Calculated properties

r²SCAN+rVV10 predicts that zinc blende GaN co-doped with 12.5% Ca and 12.5% Sn on the cation sites (relaxed lattice parameters and positions (zero stress), one Ga36Ca6Sn6N48 SQS, no configurational averaging) has a unit-cell volume per cation site of 24.88 Å³.

r²SCAN+rVV10 gives orthorhombic (oIII, Pca2_1) ZrO2 with 3.12% of its oxygen sites left vacant without charge compensation (Zr32O62 supercell in its lowest-energy orientation, clamped to the -2% biaxially strained (001) plane of the polar phase) a unit-cell volume per cation site of 33.83 Å³ and an average in-plane normal stress, (σ1 + σ2)/2, tension positive of 0.1 GPa.

r²SCAN+rVV10 gives polar orthorhombic (Pca21) HfO2 with In on 6.25% of the cation sites and compensating vacancies on 1.56% of the O sites ((111) film at -2% biaxial strain, one quasi-random Hf30In2O63 cell, uniform polarization reversal with the polar and spacer layers swapping roles) a V/N_cation at the transition state of 33.22 Å³ and a calculated bandgap energy (at the transition state) of 4.2 eV.

r²SCAN+rVV10 gives layered hexagonal (held flat) GaN with Gd on 33.3% of the cation sites (clamped to the wurtzite phase's (0001) plane at 0% biaxial strain, one quasi-random Ga32Gd16N48 cell) a unit-cell volume per cation site of 26.74 Å³, a c-to-a ratio of 1.565 and an average in-plane normal stress, (σ1 + σ2)/2, tension positive of -11.2 GPa.

r²SCAN+rVV10 predicts that ZrO2 with the antipolar Pbca structure (in-plane lattice fixed to the polar phase's (011) plane at -2% biaxial strain, most stable orientation of this phase) has a unit-cell volume per cation site of 33.00 Å³ and an average in-plane normal stress, (σ1 + σ2)/2, tension positive of -7.5 GPa.

r²SCAN+rVV10 predicts that layered hexagonal AlN co-doped with 16.7 cat% Mg and 16.7 cat% Hf, held flat (Al32Mg8Hf8N48 SQS supercell, one configuration, coherent with wurtzite (0001) at -3% biaxial strain) has a unit-cell volume per cation site of 20.08 Å³, a c-to-a ratio of 1.500 and an average in-plane normal stress, (σ1 + σ2)/2, tension positive of -45.2 GPa.

r²SCAN+rVV10 predicts that polar orthorhombic HfO2 (space group Pca2_1) with 6.25% of the cations replaced by Si and 6.25% by Sn (relaxed lattice parameters and positions (zero stress), one Hf28Si2Sn2O64 SQS, no configurational averaging) (remark: the polar phase is strongly distorted) has a unit-cell volume per cation site of 33.35 Å³ and a ⟨δ_polar⟩ of the anions from fluorite sites of 0.156 Å.

r²SCAN+rVV10 predicts that polar orthorhombic HfO2 (space group Pca2_1) with 6.25% of the cations replaced by Sr and 12.5% by Nb (cell relaxed to zero stress, single Hf26Nb4Sr2O64 SQS, all units switched together through Pbcm, oxygen penetrating the cation planes) has a V/N_cation at the transition state of 32.86 Å³ and a calculated bandgap energy (at the transition state) of 3.1 eV.

r²SCAN+rVV10 predicts that antipolar o-Hf0.5Zr0.5O2 (Pbca) with 3.12% Ba cation substitution compensated by 1.56% vacancies on the O sublattice (epitaxially strained to the (001) plane of the polar phase at +1% biaxial strain, in its own lowest-energy orientation, single Zr16Hf15BaO63 SQS) has a unit-cell volume per cation site of 33.84 Å³ and an average in-plane normal stress, (σ1 + σ2)/2, tension positive of 2.1 GPa.

r²SCAN+rVV10 gives Ga-Y co-doped wurtzite AlN with 4.17% Ga and 4.17% Y on the cation sites (0 GPa, one Al44Ga2Y2N48 quasirandom supercell, spatially uniform +P to −P switching through P6_3/mmc) a V/N_cation at the transition state of 20.20 Å³, an axial ratio c/a at the transition state of 1.289 and a calculated bandgap energy (at the transition state) of 3.5 eV.

r²SCAN+rVV10 gives polar orthorhombic HfO2 doped with 3.12% Sr (cation-site basis) with both compensating (1.56%) and uncompensated (1.56%) vacancies on the O sites (relaxed lattice parameters and positions (zero stress), one Hf31SrO62 SQS, no configurational averaging) a unit-cell volume per cation site of 33.25 Å³ and a ⟨δ_polar⟩ of the anions from fluorite sites of 0.284 Å.

r²SCAN+rVV10 gives antipolar orthorhombic (Pbca) Hf0.5Zr0.5O2 with Se on 3.12% of the anion sites (relaxed lattice parameters and positions (zero stress), one Hf16Zr16O62Se2 SQS, no configurational averaging) a unit-cell volume per cation site of 34.06 Å³.